Simulation summary

Calculations on O interstitial near the amorphous Al2O3/amorphous In3GaZn2O8 interface (2.2 Å into the amorphous Al2O3 from interface 1, bonded to 1 Al + 1 In + 1 O at charge +2, bonded to 2 Al + 1 In at charge -2) with hybrid DFT (HSE06) (remark: one site in one model; this method missed its lab check) yield a U_eff = E(q+1) + E(q−1) − 2E(q) at q = +1 of 1.17 eV.
With r2SCAN+rVV10, we obtain for the reaction O-H* + TiCl4 → O-TiCl3* + HCl (first ligand exchange) on hydroxylated MgO(111) with a bridging OH surface density of 13.1 per nm² (0.91 nm² cell) an interatomic distance of the newly created Ti-O bond in the reaction product of 1.77 Å.
With HISS, we obtain for O interstitial near the amorphous HfO2/amorphous InGaZnO4 interface (1.6 Å into the amorphous InGaZnO4 from interface 1, bonded to 1 In + 1 O + 1 Zn at charge 0, bonded to 1 Hf + 1 In + 1 Zn at charge -2, Fermi level at the VBM of amorphous InGaZnO4, against O2 molecules) (remark: one site in one model; includes a wider rearrangement of the stack; not converged with the cell's size; not checked against measurements) a defect formation energy E_f for q = -2 of 5.19 eV.
With r2SCAN+rVV10, we obtain for a single Nb adatom on bare TiC(100) (remark: this method missed its lab check on metal adatoms) an Ead, free-atom reference (negative for exothermic adsorption) of -4.439 eV.